Within HSE06@PBE, LiKH2S2 [P-4m2] (8 GPa) is found to have a theoretical band gap of 3.5 eV.

A sheet of TiSe2 (-2% biaxial strain in its plane) was studied in PBE (remark: without LO-TO splitting), where its top optical phonon equals 309 cm⁻¹.